Calculated properties

| Compound | Symmetry | Case | Functional | n(0) (IPA) | Independent-particle birefringence Δn in the long-wavelength limit |
|---|---|---|---|---|---|
| monoclinic GaAl2Sb3 | Cc | gap: HSE06, wavelength: 1550, thickness: 500 | r2SCAN with independent particles and HSE06's gap, at long wavelengths | 3.296 | 0.006 |